Simulation summary

Calculations on the band of the Se-H stretch of SeH bonded to Hf (one mode per cell) at the reacting site after the step O-HfCl3* + H2Se → O-HfCl2(SeH)* + HCl (earlier: HfCl4 binds at O-H and loses Cl as HCl) on alpha-cristobalite SiO$_{2}$ (101) surface carrying 4.9 × 10¹⁴ single silanols/cm² (computational cell 1.6 nm² in area) with PBEsol (remark: such values missed their lab check in r2SCAN+rVV10; the product may have lower forms) yield a wave number (harmonic) of 2329 cm⁻¹.